Computed values

Compound  Symmetry  Functional  Result
NTa$_{2}$Zr  P4/nmm  r²SCAN  electrons per atom (filled shells, Zr 4d) 2.6; band centre from the Fermi level (filled shells, Zr 4d) -3.33 eV; electrons per atom (filled shells, Ta 5d) 3.9; band centre from the Fermi level (filled shells, Ta 5d) -1.94 eV; electrons per atom (filled shells, N 2p) 4.1; band centre from the Fermi level (filled shells, N 2p) -5.37 eV
Am$_{2}$PbS$_{8}$Si$_{2}$  Cc  r²SCAN  electrons per atom (filled shells, Si 3p) 2.2; electrons per atom (filled shells, S 3p) 4.6; band centre from the valence band top (filled shells, S 3p) -2.39 eV
Co$_{3}$Cu$_{3}$O$_{16}$Te$_{2}$  P1  r2SCAN+U  electrons per atom (filled shells, Cu 3d) 9.0; band centre from the valence band top (filled shells, Cu 3d) -3.40 eV; electrons per atom (filled shells, Co 3d) 7.0; band centre from the valence band top (filled shells, Co 3d) -3.10 eV; electrons per atom (filled shells, Te 5s) 0.7; band centre from the valence band top (filled shells, Te 5s) -10.24 eV
BaLaN$_{4}$  C2  r²SCAN  electrons per atom (filled shells, N 2p) 3.5; band centre from the Fermi level (filled shells, N 2p) -5.67 eV
C$_{8}$H$_{4}$Cu$_{2}$IN$_{5}$  C2/c  r2SCAN+rVV10  electrons per atom (filled shells, H 1s) 0.7; band centre from the valence band top (filled shells, H 1s) -7.13 eV; electrons per atom (filled shells, I 5p) 5.5; band centre from the valence band top (filled shells, I 5p) -2.69 eV
CuSmSrTe$_{3}$  Cmcm  r2SCAN+rVV10  electrons per atom (filled shells, Sm 5d) 2.0; electrons per atom (filled shells, Cu 3d) 9.8; band centre from the valence band top (filled shells, Cu 3d) -2.20 eV; electrons per atom (filled shells, Te 5s) 1.8; band centre from the valence band top (filled shells, Te 5s) -11.01 eV; electrons per atom (filled shells, Te 5p) 4.9
Rh$_{2}$Sc$_{3}$Y$_{4}$  C2/m  r²SCAN  electrons per atom (filled shells, Y 4d) 2.1; band centre from the Fermi level (filled shells, Y 4d) -1.40 eV; electrons per atom (filled shells, Sc 3d) 1.7; band centre from the Fermi level (filled shells, Sc 3d) -1.54 eV; electrons per atom (filled shells, Rh 4d) 8.5; band centre from the Fermi level (filled shells, Rh 4d) -2.91 eV
NbAg4Zn5  P4/mmm  r²SCAN  electrons per atom (filled shells, Nb 4d) 4.8; band centre from the Fermi level (filled shells, Nb 4d) -1.98 eV; electrons per atom (filled shells, Ag 4d) 9.9; band centre from the Fermi level (filled shells, Ag 4d) -5.37 eV; electrons per atom (filled shells, Zn 3d) 10; band centre from the Fermi level (filled shells, Zn 3d) -7.70 eV
C$_{2}$H$_{7}$K$_{2}$NO$_{13}$V$_{2}$  P$\bar{1}$  r2SCAN+U+rVV10  electrons per atom (filled shells, K 3p) 6.0; band centre from the valence band top (filled shells, K 3p) -12.01 eV; electrons per atom (filled shells, V 3d) 2.9; band centre from the valence band top (filled shells, V 3d) -3.56 eV; electrons per atom (filled shells, C 2p) 2.2; band centre from the valence band top (filled shells, C 2p) -6.47 eV
Ba$_{3}$O$_{12}$Sn$_{4}$Sr  Pmmm  r²SCAN  electrons per atom (filled shells, O 2p) 5.2; band centre from the valence band top (filled shells, O 2p) -1.76 eV
O$_{8}$Se$_{2}$TlY  C2/m  r²SCAN  electrons per atom (filled shells, Se 4p) 1.4; band centre from the valence band top (filled shells, Se 4p) -5.36 eV; electrons per atom (filled shells, O 2p) 4.9; band centre from the valence band top (filled shells, O 2p) -2.19 eV
AuFeY$_{4}$  C2/c  r²SCAN  electrons per atom (filled shells, Y 4d) 2.1; band centre from the Fermi level (filled shells, Y 4d) -1.44 eV; electrons per atom (filled shells, Fe 3d) 6.8; band centre from the Fermi level (filled shells, Fe 3d) -2.20 eV; electrons per atom (filled shells, Au 5d) 9.5; band centre from the Fermi level (filled shells, Au 5d) -5.12 eV
Pd3Ag4Bi  I4/mmm  r²SCAN  electrons per atom (filled shells, Bi 6p) 3.4; band centre from the Fermi level (filled shells, Bi 6p) -3.71 eV
Ca2Ir2ZnIn3  Cm  r²SCAN  electrons per atom (filled shells, In 5p) 2.4; band centre from the Fermi level (filled shells, In 5p) -2.91 eV
Al$_{2}$BiPd$_{9}$  P4/mmm  r²SCAN  electrons per atom (filled shells, Bi 6p) 2.9; band centre from the Fermi level (filled shells, Bi 6p) -4.60 eV
Pd$_{3}$RhSb$_{2}$  C2/m  r²SCAN  electrons per atom (filled shells, Sb 5p) 3.1; band centre from the Fermi level (filled shells, Sb 5p) -4.44 eV
Al$_{5}$LaZn$_{2}$  Immm  r²SCAN  electrons per atom (filled shells, La 5d) 2.4; band centre from the Fermi level (filled shells, La 5d) -2.65 eV; electrons per atom (filled shells, La 4f) 0.2; band centre from the Fermi level (filled shells, La 4f) -1.36 eV; electrons per atom (filled shells, Zn 3d) 9.9; band centre from the Fermi level (filled shells, Zn 3d) -8.40 eV
CaK$_{2}$Sb$_{2}$Yb  P$\bar{4}$m2  r2SCAN+rVV10  electrons per atom (filled shells, K 3p) 6.0; band centre from the valence band top (filled shells, K 3p) -15.90 eV; electrons per atom (filled shells, Yb 5d) 1.6; electrons per atom (filled shells, Yb 4f) 13.9; band centre from the valence band top (filled shells, Yb 4f) -0.04 eV; electrons per atom (filled shells, Sb 5s) 1.6
YPtZn3  Cmcm  r²SCAN  electrons per atom (filled shells, Y 4d) 2.3; band centre from the Fermi level (filled shells, Y 4d) -2.56 eV; electrons per atom (filled shells, Pt 5d) 9.2; band centre from the Fermi level (filled shells, Pt 5d) -3.46 eV; electrons per atom (filled shells, Zn 3d) 10; band centre from the Fermi level (filled shells, Zn 3d) -7.50 eV
Ca$_{2}$CeN$_{4}$Th  P2/m  r²SCAN  electrons per atom (filled shells, Th 5f) 0.7; band centre from the valence band top (filled shells, Th 5f) -1.09 eV; electrons per atom (filled shells, N 2p) 4.2; band centre from the valence band top (filled shells, N 2p) -1.28 eV
As$_{3}$C$_{3}$Hf$_{4}$Mo$_{2}$  C2/c  r²SCAN  electrons per atom (filled shells, Hf 5d) 3.0; electrons per atom (filled shells, Mo 4d) 5.1; band centre from the Fermi level (filled shells, Mo 4d) -3.35 eV; electrons per atom (filled shells, C 2p) 3.3; band centre from the Fermi level (filled shells, C 2p) -4.25 eV; electrons per atom (filled shells, As 4s) 1.5
CrNi3Sb4  P-3m1  r²SCAN  electrons per atom (filled shells, Cr 3d) 5.0; band centre from the Fermi level (filled shells, Cr 3d) -2.15 eV; electrons per atom (filled shells, Ni 3d) 8.9; band centre from the Fermi level (filled shells, Ni 3d) -2.34 eV; electrons per atom (filled shells, Sb 5s) 1.7; band centre from the Fermi level (filled shells, Sb 5s) -9.96 eV
K2Pb2US6  C2/m  r2SCAN+rVV10  electrons per atom (filled shells, U 5f) 2.7; band centre from the valence band top (filled shells, U 5f) -1.14 eV; electrons per atom (filled shells, S 3p) 4.6; band centre from the valence band top (filled shells, S 3p) -1.73 eV
HoFe2B2  I4/mmm  r²SCAN  electrons per atom (filled shells, Ho 5d) 2.2; band centre from the Fermi level (filled shells, Ho 5d) -3.49 eV; electrons per atom (filled shells, Fe 3d) 6.7; band centre from the Fermi level (filled shells, Fe 3d) -2.68 eV; electrons per atom (filled shells, B 2p) 2.6; band centre from the Fermi level (filled shells, B 2p) -3.18 eV